Simulation summary

- BaPd2Pt in R-3m, rhombohedral: r2SCAN L* (CIELAB colour) 78, CIELAB a* (+ red, − green) -2, CIE 1976 b* coordinate 2, chroma (C*_ab) 3
- Ba2Hg3O14Pd7 in C2/m, monoclinic: r2SCAN L* (CIELAB colour) 64, CIELAB a* (+ red, − green) 2, CIE 1976 b* coordinate 0.00, chroma (C*_ab) 2
- Ga6La2Mn in Fm-3m, cubic: r2SCAN L* (CIELAB colour) 79, CIELAB a* (+ red, − green) 2, CIE 1976 b* coordinate -4, chroma (C*_ab) 5
- AuRh2S4 in Fd-3m, cubic: r2SCAN L* (CIELAB colour) 71, CIELAB a* (+ red, − green) -1, CIE 1976 b* coordinate -3, chroma (C*_ab) 3
- Au7CaGa2Sn2 in Cmmm, orthorhombic: r2SCAN L* (CIELAB colour) 88, CIELAB a* (+ red, − green) 0.00, CIE 1976 b* coordinate 0.00, chroma (C*_ab) 1
- Co2NP2Sr in I4/mmm, tetragonal: r2SCAN L* (CIELAB colour) 61, CIELAB a* (+ red, − green) 5, CIE 1976 b* coordinate -1, chroma (C*_ab) 5
- Ga2Pd5Y in I4/mmm, tetragonal: r2SCAN L* (CIELAB colour) 75, CIELAB a* (+ red, − green) 3, CIE 1976 b* coordinate -4, chroma (C*_ab) 5
- Mg2Rh3V in Cmmm, orthorhombic: r2SCAN L* (CIELAB colour) 81, CIELAB a* (+ red, − green) 1, CIE 1976 b* coordinate -4, chroma (C*_ab) 4
- AlIr3Sc2 in Cmmm, orthorhombic: r2SCAN L* (CIELAB colour) 76, CIELAB a* (+ red, − green) 1, CIE 1976 b* coordinate 10, chroma (C*_ab) 10
- La3Ag2Zn7 in R-3m: r2SCAN L* (CIELAB colour) 83, CIELAB a* (+ red, − green) -3, CIE 1976 b* coordinate 1, chroma (C*_ab) 3
- TaNb2Pd in P4mm: r2SCAN L* (CIELAB colour) 84, CIELAB a* (+ red, − green) -1, CIE 1976 b* coordinate 4, chroma (C*_ab) 4
- MgPd4Ag in C2/m: r2SCAN L* (CIELAB colour) 80, CIELAB a* (+ red, − green) 0.00, CIE 1976 b* coordinate 1, chroma (C*_ab) 1
- HfMg3Pt12 in P4/mmm, tetragonal: r2SCAN L* (CIELAB colour) 83, CIELAB a* (+ red, − green) -7, CIE 1976 b* coordinate -2, chroma (C*_ab) 7
- CaPdPtSc in F-43m, cubic: r2SCAN L* (CIELAB colour) 79, CIELAB a* (+ red, − green) 2, CIE 1976 b* coordinate 7, chroma (C*_ab) 7
- NbVCo in Imma: r2SCAN L* (CIELAB colour) 82, CIELAB a* (+ red, − green) -1, CIE 1976 b* coordinate 2, chroma (C*_ab) 2
- Hg5Pd2 in P4/mbm, tetragonal: r2SCAN L* (CIELAB colour) 80, CIELAB a* (+ red, − green) 2, CIE 1976 b* coordinate 2, chroma (C*_ab) 2
- CaFeGe2Ru in I-4m2, tetragonal: r2SCAN L* (CIELAB colour) 74, CIELAB a* (+ red, − green) -1, CIE 1976 b* coordinate 2, chroma (C*_ab) 2
- LaMg9Pd2 in I4_1/amd, tetragonal: r2SCAN L* (CIELAB colour) 86, CIELAB a* (+ red, − green) 1, CIE 1976 b* coordinate 8, chroma (C*_ab) 9
- Hg4Pt in Im-3m, cubic: r2SCAN L* (CIELAB colour) 83, CIELAB a* (+ red, − green) -3, CIE 1976 b* coordinate 11, chroma (C*_ab) 12
- LaMg2Sn2 in P4/mmm, tetragonal: r2SCAN L* (CIELAB colour) 79, CIELAB a* (+ red, − green) -2, CIE 1976 b* coordinate 5, chroma (C*_ab) 5
- Au2Ca2GaMg3 in Cm, monoclinic: r2SCAN L* (CIELAB colour) 82, CIELAB a* (+ red, − green) -1, CIE 1976 b* coordinate -1, chroma (C*_ab) 1
- La5Y3S8 in R-3m: r2SCAN L* (CIELAB colour) 73, CIELAB a* (+ red, − green) 14, CIE 1976 b* coordinate 24, chroma (C*_ab) 28
- P4ScY3 in P2/c, monoclinic: r2SCAN L* (CIELAB colour) 67, CIELAB a* (+ red, − green) 0.00, CIE 1976 b* coordinate 1, chroma (C*_ab) 1
- Rh3SbTe in Pmc21: r2SCAN L* (CIELAB colour) 79, CIELAB a* (+ red, − green) -1, CIE 1976 b* coordinate 3, chroma (C*_ab) 3